Computed values

TaMo3N6 in P63/mcm, (11-22)-oriented surface by r²SCAN → WF 5.0 eV
Li12Zr4Nb4Te7SeO48 in P1 by r²SCANh → calculated energy gap including spin-orbit interaction 3.44 eV, mass density 5.17 g/cc, formation energy with respect to competing phases 38 meV per atom
LiSrCaMg2AlN4 in P2/m by r²SCAN → mass density 3.43 g/cc, formation energy with respect to competing phases 22 meV per atom, cohesion energy 4.20 eV atom⁻¹
In8CAs7S31F in P1 by r²SCAN+rVV10 → calculated energy band gap 2.2 eV
Ti2MoTe2S4 in R-3m by r²SCAN → volume per atom 22 Å³ per atom
Li3LaAs2 in R-3m, (0001)-oriented surface by r²SCAN → γ_surf 0.1 J m-2
Hf3Ni4Si4 in Immm by r²SCAN → current spin polarization (I_maj − I_min)/(I_maj + I_min) 0.00 %, min. plasma freq. over all directions 1.17 eV, ωp (maximum over directions) 2.42 eV, resistivity–mean free path product 51.7 10⁻¹⁶ Ω m², ρλ along the best axis 36.8 10⁻¹⁶ Ω m², ρλ figure of merit along the least favorable axis 87.8 10⁻¹⁶ Ω m²
Hf4ZrC5 in I4/m, interstitial hydrogen atom by r²SCAN → H–host binding energy for a single guest atom -0.74 eV, change in cell volume induced by one extra hydrogen atom 2.9 Å^3, net spin moment change of the simulation cell after inserting one hydrogen atom 0.00 Bohr magnetons
CoSbO4 in P-421m by r²SCAN+U → mass density 6.24 g/cc, formation energy with respect to competing phases 63 meV per atom
KSc2Hf3B8O2 in R-3m by r²SCAN → Wulff shape elongation 1, surface area fraction of the dominant form on the equilibrium crystal shape 72 %, sphericity (Wulff construction) 0.61
KNi20N4 in P4/mmm by r²SCAN → mass density 6.78 g/cc, formation energy with respect to competing phases 92 meV per atom, cohesion energy 4.46 eV atom⁻¹, DOS at EF 0.73 per eV per atom
CaThSb2 in R-3m by r²SCAN → modulus of elasticity in shear 32 GPa, E-modulus 79 GPa